Formula	Space group	Theory	Result
MnNi2InN	P4/mmm	r²SCAN	net magnetization 0.00 μB per atom
La2ZnSn	Fm-3m	r²SCAN	mean Bader atomic volume of lanthanum 25.6 Å³; mean Bader atomic volume of zinc 26.9 Å³; mean Bader atomic volume of tin 37.5 Å³
Sr3Cu4Si2	C2/m	r²SCAN	ε″ (interband, 0.5 eV) 56; ε″ (interband, 0.75 eV) 29; ε″ (interband, 1 eV) 25; ε″ (interband, 1.25 eV) 22; ε″ (interband, 1.5 eV) 21; ε″ (interband, 2 eV) 14
Ca4Au3Si	Pmm2	r²SCAN	mean Bader atomic volume of calcium 14.8 Å³; mean Bader atomic volume of gold 35.8 Å³; mean Bader atomic volume of silicon 33.1 Å³